When an O atom (neighbours In at 2.18 Å (which has 5 O), In at 2.23 Å (4 O), In at 2.23 Å (5 O), In at 2.25 Å (6 O); 2.77 Å from the defect) at an O vacancy holding one H (charge 0; as H on metal; the missing O was bonded to 2 In and 1 Zn; nearest metals In at 1.9 Å, In at 2.1 Å, Zn at 2.1 Å, Ga at 3.3 Å and Zn at 3.4 Å) in a-InGaZnO4 (cooling rate 3 K/ps) is calculated with HSE06 on r2SCAN geometries (remark: a learned potential made the glass; it may ionize in a larger cell; this form is never the stable one in HSE06), the s contribution to the local spin moment in the PAW sphere is 0.017 electrons and the atomic p spin population (PAW sphere) is 0.069 electrons.
We ran DFT-r2SCAN on an O atom (neighbours Ga at 1.84 Å (which has 3 O), Ga at 1.88 Å (5 O), Zn at 2.01 Å (4 O), Zn at 2.49 Å (5 O); 4.88 Å from the defect) at an O vacancy holding one H (charge 0; as H on metal; the missing O was bonded to 1 In and 2 Ga; nearest metals Ga at 1.8 Å, Ga at 2.3 Å, Ga at 3.1 Å, In at 3.4 Å and Ga at 3.5 Å) in amorphous In-Ga-Zn oxide (In:Ga:Zn = 1:2:1) (remark: a learned potential made the glass; this form is never the stable one in HSE06) and found that its s contribution to the local spin moment in the PAW sphere is 0.009 electrons and its atomic p spin population (PAW sphere) is 0.072 electrons.
When a Ga atom (neighbours O at 1.86, 1.87 and 2.06 Å; nearest metal Ga at 3.01 Å; 1.84 Å from the defect) with the most spin in its sphere at an O vacancy holding one H (charge 0; as H on metal; the missing O was bonded to 2 Ga and 1 Zn; nearest metals Ga at 1.8 Å, Ga at 1.8 Å, Ga at 3.5 Å, Zn at 3.6 Å and Zn at 3.6 Å) in a-Ga-Zn-O (cation ratio Ga:Zn = 1:1) is calculated with DFT-r2SCAN (remark: a learned potential made the glass; this form is never the stable one in HSE06), the s contribution to the local spin moment in the PAW sphere is 0.213 electrons, the atomic p spin population (PAW sphere) is 0.112 electrons and the spin-up minus spin-down d occupation in the atom's PAW sphere is -0.001 electrons.
We ran DFT-r2SCAN on a Ga atom (neighbours O at 1.86, 1.89 and 1.92 Å; nearest metal Ga at 3.03 Å; 1.66 Å from the defect) with the most spin in its sphere at an O vacancy with one H 3.7 Å away (charge 0; as H on metal; the missing O was bonded to 3 Ga; the metals nearest to the vacant site are Ga at 1.7 Å, In at 2.2 Å, In at 2.3 Å, In at 3.0 Å and Ga at 3.4 Å) in a-In-Ga-O (cation ratio In:Ga = 1:2) (remark: a learned potential made the glass; this form is never the stable one in HSE06) and found that its s contribution to the local spin moment in the PAW sphere is 0.102 electrons, its atomic p spin population (PAW sphere) is 0.097 electrons and its spin-up minus spin-down d occupation in the atom's PAW sphere is 0.006 electrons.
We ran DFT-r2SCAN on a Ga atom (neighbours O at 1.91, 1.96 and 1.96 Å; H at 1.67 Å; nearest metal Ga at 2.64 Å; 1.67 Å from the defect) at an O vacancy with one H 2.2 Å away (charge 0; as H on metal; the missing O was bonded to 3 Ga; the metals nearest to the vacant site are Ga at 1.6 Å, Ga at 1.7 Å, Ga at 2.4 Å, Ga at 3.7 Å and Ga at 3.7 Å) in amorphous In-Ga-Zn oxide (In:Ga:Zn = 1:4:1) (remark: a learned potential made the glass; this form is never the stable one in HSE06) and found that its s contribution to the local spin moment in the PAW sphere is -0.006 electrons, its atomic p spin population (PAW sphere) is 0.077 electrons and its spin-up minus spin-down d occupation in the atom's PAW sphere is 0.024 electrons.
We ran HSE06 on r2SCAN geometries on a Ga atom (neighbours O at 1.86, 1.87 and 1.91 Å; nearest metal Zn at 3.03 Å; 2.13 Å from the defect) with the most spin in its sphere at an O vacancy holding one H (charge 0; as H on metal; the missing O was bonded to 1 In, 1 Ga and 1 Zn; nearest metals Ga at 2.1 Å, Zn at 2.2 Å, In at 2.2 Å, Zn at 3.3 Å and Zn at 3.5 Å) in amorphous multicomponent oxide with In, Ga and Zn cations in a mole ratio of 1:3:6 (remark: a learned potential made the glass; it may ionize in a larger cell; this form is never the stable one in HSE06) and found that its s contribution to the local spin moment in the PAW sphere is 0.201 electrons, its atomic p spin population (PAW sphere) is 0.134 electrons and its spin-up minus spin-down d occupation in the atom's PAW sphere is 0.001 electrons.
We ran LAK on r2SCAN geometries on an O atom (neighbours Ga at 1.84 Å (which has 4 O), Ga at 1.85 Å (4 O), Ga at 2.09 Å (4 O); 2.84 Å from the defect) at an O vacancy with one H 2.5 Å away (charge 0; as H on metal; the missing O was bonded to 3 Ga; the metals nearest to the vacant site are Ga at 1.8 Å, Ga at 1.8 Å, Ga at 2.5 Å, Ga at 3.1 Å and Ga at 3.4 Å) in Ga2O3 in the amorphous phase (remark: a learned potential made the glass; this form is never the stable one in HSE06) and found that its s contribution to the local spin moment in the PAW sphere is 0.010 electrons and its atomic p spin population (PAW sphere) is 0.054 electrons.
When an H atom (neighbours Zn at 1.62 Å (which has 3 O), In at 1.97 Å (6 O); nearest O at 2.52 and 2.67 Å) at an O vacancy holding one H (charge 0; as H on metal; the missing O was bonded to 2 In and 2 Zn; nearest metals In at 2.0 Å, Zn at 2.1 Å, Zn at 2.3 Å, In at 2.6 Å and Zn at 2.7 Å) in a-In-Zn-O (cation ratio In:Zn = 1:3) is calculated with HSE06 on r2SCAN geometries (remark: a learned potential made the glass; it may ionize in a larger cell; this form is never the stable one in HSE06), the s contribution to the local spin moment in the PAW sphere is 0.003 electrons.